low-density a-InGaZnO4 (ρ = 4.75 g/cm³), O atom (bonded to 1 In, 1 Ga and 1 Zn at 1.84 to 2.14 Å), pristine, quenched model 8
functional: HSE06 on r2SCAN geometries
remark: such values missed their lab check; a learned potential made the glass
¹⁷O C_Q: 6.02 MHz